At the rev-vdW-DF2 level, Cu_4 on Si(111) terminated with 1 ML CH3, counted as one CH3 per top Si atom (lowest-energy structure found, unreacted with the surface) (remark: the same calculation in r2SCAN+rVV10 missed its lab check) shows a formation energy per atom relative to the bulk metal of 1.87 eV, an average binding energy per atom of the supported cluster, free-atom reference (positive = bound) of 1.73 eV and a splitting energy into 2-atom + 2-atom adsorbed clusters of 1.44 eV.